{"compound": "orthorhombic Li₂AcPO", "space_group": "#63", "method": "r²SCAN", "computed minimum vertical band gap in the presence of SOC [eV]": 0.63}
{"compound": "BiTa7O19", "space_group": "P-6c2", "method": "r²SCAN", "valence-band hole effective mass within the ab plane [m0]": 2.6, "hole mass parallel to the c-axis [m0]": 6.1}
{"compound": "monoclinic Cs₂GeTeS₂", "space_group": "#12", "method": "r2SCAN+rVV10", "atomic volume [Å3/atom]": 36.7}
{"compound": "rhombohedral Ca₃Pd₇In₂", "space_group": "#166", "method": "r²SCAN", "Ca 3d projected DOS at the Fermi level (states/eV per Ca atom)": 0.26, "Pd 4d projected DOS at the Fermi level (states/eV per Pd atom)": 0.23, "In 5s projected DOS at the Fermi level (states/eV per In atom)": 0.080, "In 5p projected DOS at the Fermi level (states/eV per In atom)": 0.54}
{"compound": "tetragonal SrLaVO₄", "space_group": "#107", "method": "HSE06", "maximum absolute local magnetic moment on V (atomic-sphere integration) [Bohr magnetons]": 1.44}
{"compound": "monoclinic Ag₃F₈", "space_group": "#14", "method": "r2SCAN shifted to the HSE06 gap", "refractive index at 589 nm for light polarized at 6° to a": 1.77, "b-axis refractive index at 589 nm": 2.38, "refractive index at 589 nm for light polarized nearly perpendicular to the ab plane": 2.47}
{"compound": "monoclinic Pd₆AuBi₃", "space_group": "#12", "method": "r²SCAN", "4d-projected electron count per Pd site in the occupied bands": 9.4, "palladium 4d band centre (filled states only, Fermi level at zero) [eV]": -2.73, "5d-projected electron count per Au site in the occupied bands": 9.7, "gold 5d band centre (filled states only, Fermi level at zero) [eV]": -3.89, "6s-projected electron count per Bi site in the occupied bands": 1.8, "bismuth 6s band centre (filled states only, Fermi level at zero) [eV]": -11.13}
{"compound": "orthorhombic Cs₂CoI₄", "space_group": "#62", "method": "r2SCAN+U+rVV10", "unsigned on-site spin magnetic moment (Co, w/ SOC) [Bohr magnetons]": 2.57}
{"compound": "ScZrSeS", "space_group": "R3m", "method": "r²SCAN", "Re(ε) at 633 nm": -3.9, "absorptive part ε2 of the complex permittivity for 633 nm light": 17}
{"compound": "ZnAlSn", "space_group": "P4/nmm", "method": "r²SCAN", "5p-projected electron count per Sn site in the occupied bands": 2.7, "tin 5p band centre (filled states only, Fermi level at zero) [eV]": -3.42}
{"compound": "monoclinic ZrNbTe₃", "space_group": "#12", "method": "r2SCAN+rVV10", "Zr 4d projected DOS at the Fermi level (states/eV per Zr atom)": 0.45, "Nb 4d projected DOS at the Fermi level (states/eV per Nb atom)": 0.47, "Te 5s projected DOS at the Fermi level (states/eV per Te atom)": 0.007, "Te 5p projected DOS at the Fermi level (states/eV per Te atom)": 0.13}
{"compound": "orthorhombic Ba₄PdSi₃", "space_group": "#25", "method": "r²SCAN", "ΔHf [eV/atom]": -0.53}
{"compound": "LiAlCr4S8", "space_group": "F-43m", "method": "r²SCAN", "computed smallest valence-to-conduction band separation at the same k-point [eV]": 1.82}
{"compound": "tetragonal AuSn₄Te₅", "space_group": "#139", "method": "r2SCAN+rVV10", "elastic stiffness constant C11 [GPa]": 81.9, "elastic stiffness constant C12 [GPa]": 49.6, "elastic stiffness constant C13 [GPa]": 20.4, "elastic stiffness constant C33 [GPa]": 119, "elastic stiffness constant C44 [GPa]": 11.8, "elastic stiffness constant C66 [GPa]": 58.4}
{"compound": "monoclinic Mn₂Rh₃Ir₂", "space_group": "#12", "method": "r²SCAN", "avg. Bader charge (Mn) [e]": 0.90, "avg. Bader charge (Rh) [e]": -0.24, "avg. Bader charge (Ir) [e]": -0.53}
{"compound": "cubic CuMgCr₄Se₈", "space_group": "#216", "method": "r²SCAN", "magnetic moment [μB/atom]": 0.80}